Calculated properties

| compound | space group | case | method | remark | surface energy [J m-2] |
|---|---|---|---|---|---|
| ScMoGe | Pnma | (102) surface | r²SCAN | - | 2.08 |
| Sr3Cd2As2Se2 | Pnnm | (051) surface | r2SCAN+rVV10 | - | 0.71 |
| PbCu₄Au₃O₁₂ (1 0 0) | Im-3 | - | r²SCAN | - | 1.34 |
| Sm5Ag2Sb | I4/mcm | (114) surface | r2SCAN+rVV10 | - | 1.14 |
| NbMnCo₃Si (01-12) | R3m | - | r²SCAN | - | 2.44 |
| wurtsalt ZnZrN₂ (01-11) | - | - | r²SCAN | may be polar | 1.62 |
| CuScI₄ (1 0 0) | C2/m | - | r2SCAN+D4 | - | 0.14 |
| Cd₃Te₂S (01-14) | P3m1 | - | r²SCAN | - | 0.27 |